First-principles data

We ran DFT-r2SCAN on a Zn atom (with a share of the trapped electrons; neighbours O at 1.92, 2.10 and 2.19 Å; nearest metal In at 2.68 Å; 1.73 Å from the defect) at an O vacancy (charge 0; the missing O was bonded to 1 In and 3 Zn; nearest metals In at 1.4 Å, Zn at 1.7 Å, Zn at 2.1 Å, Zn at 2.4 Å and Ga at 3.7 Å) in amorphous InGaZnO$_4$ quenched at 270 K/ps (remark: such values missed their lab check; a learned potential made the glass) and found that its ⁶⁷Zn NMR quadrupolar coupling parameter C_Q is -27.8 MHz and its η (EFG) is 0.60.